First-principles data

| crystal | space group | system | functional | intrinsic resistivity at 300 K [μΩ cm] |
|---|---|---|---|---|
| BaAg2Al | R-3m | on the lattice of BaCu2Al | DFT-PBEsol | 16.2 |
| tetragonal MoRhAl | I4mm, No. 107 | - | DFT-PBEsol | 31.5 |
| rhombohedral ZnScS$_2$ | R$\bar{3}$m, No. 166 | - | DFT-r2SCAN | 69.4 |
| hexagonal ZrAuCu | P$\bar{6}$m2, No. 187 | - | DFT-r2SCAN | 31.4 |
| trigonal In$_2$NAs | P3m1, No. 156 | -1.5% biaxial strain in the (10-10) plane | DFT-PBEsol | 70.0 |
| tetragonal VW$_2$TiSi$_8$ | P4/mmm, No. 123 | - | DFT-PBEsol | 18.7 |
| tetragonal BaAg$_2$PtAu | I4mm, No. 107 | - | DFT-PBEsol | 12.9 |
| RhZnCu4 | F-43m | - | DFT-r2SCAN | 15.5 |